Calculations on S-decorated O vacancy near the interface of amorphous SiO$_2$ on amorphous InGaZnO$_4$ (interface model 2) (1.3 Å deep in a-InGaZnO$_4$, measured from interface 2) with r²SCAN (remark: one site in one model; a lower structure may be missing; the passivant doesn't stay bonded at the defect; an unsure charge correction; its depth differs with its charge; not checked against measurements) yield a ΔE$_r$ of passivation with orthorhombic S$_8$ as source (ΔE$_r$ < 0 exothermic), E$_F$ = midgap of a-InGaZnO$_4$ of -0.44 eV and a ΔE$_{rxn}$ for passivation from H$_2$S releasing H$_2$ (exothermic negative), at mid-gap E$_F$ of amorphous InGaZnO$_4$ of -0.15 eV.